{"formula": "ordered In0.75Ga0.25Se0.75S0.25", "sg": "No. 8", "case": "+1.5% uniaxial strain along [001], other dimensions held", "xc": "HSE06+D3(BJ)", "remark": "without LO-TO splitting", "highest optical phonon frequency at Γ [cm^-1]": 295}
{"formula": "VPd2", "sg": "No. 71", "xc": "r2SCAN", "remark": "without LO-TO splitting", "highest optical phonon frequency at Γ [cm^-1]": 227}
{"formula": "MgNb2Ir3", "sg": "No. 123", "xc": "r2SCAN", "remark": "without LO-TO splitting", "highest optical phonon frequency at Γ [cm^-1]": 317}
{"formula": "ordered Hf0.2Zr0.8S0.6Se1.4", "sg": "No. 156", "xc": "CHGNet 0.3.0+D3(BJ) (machine-learned potential)", "remark": "without LO-TO splitting", "highest optical phonon frequency at Γ [cm^-1]": 295}
{"formula": "ordered CdCuAs0.75P0.25", "sg": "No. 107", "case": "on the lattice of Mg4Cu4As3P", "xc": "PET-OMAD-S (machine-learned potential)", "remark": "without LO-TO splitting", "highest optical phonon frequency at Γ [cm^-1]": 309}
{"formula": "Zr2ZnGa5", "sg": "No. 65", "xc": "PET-MAD-S 1.6 (machine-learned potential)", "remark": "without LO-TO splitting", "highest optical phonon frequency at Γ [cm^-1]": 258}
{"formula": "In3Sb2", "sg": "No. 164", "xc": "r2SCAN", "remark": "without LO-TO splitting", "highest optical phonon frequency at Γ [cm^-1]": 131}
{"formula": "MgZn5S4Se2", "sg": "No. 156", "case": "-1% biaxial strain in the (0001) plane", "xc": "r2SCAN", "remark": "without LO-TO splitting", "highest optical phonon frequency at Γ [cm^-1]": 398}